First-principles data

formula & symmetry & theory & E$_{form}$ [eV/atom] \\
\hline
Sn$_{2}$BaS$_{3}$ & No. 8 & r²SCAN+rVV10 & -1.16 \\
MoBe3B2 & P6/mmm & DFT-PBEsol & -0.08 \\
GaRu$_{2}$Pa & No. 123 & DFT-r2SCAN & -0.64 \\
TiRh2 & Pnma & DFT-r2SCAN & -0.79 \\
ordered NaMgBr$_{1.5}$Cl$_{1.5}$ & No. 146 & DFT-r2SCAN & -1.90 \\
TcY$_{2}$Si$_{2}$ & No. 12 & DFT-r2SCAN & -0.80 \\
TlCs$_{2}$As$_{5}$S$_{9}$ & No. 1 & DFT-r2SCAN & -0.45 \\
RuTaTi$_{2}$ & No. 225 & DFT-PBE & -0.20 \\
Bi$_{2}$Pb$_{2}$O$_{4}$S & No. 12 & DFT-PBE & -1.00 \\
LiMg4GaP4 & C2/m & LAK & -0.69 \\
Sr2LaNbO6 & P21 & DFT-r2SCAN & -3.30 \\
TaSeS & P3m1 & vdW-DF-cx & -0.95 \\